First-principles data

| Compound | System | Functional | Length of lattice vector a [Å] | Cell parameter along the b axis [Å] | c [Å] | Mean dopant-site bond length (CN = 3) [Å] | Change in cell volume per atom [%] |
|---|---|---|---|---|---|---|---|
| monoclinic Na₂CO₃ | substitutional B impurity at the C site, 12.5% B doping | DFT (PBEsol) | 8.869 | 5.310 | 6.012 | 1.366 | 0.481 |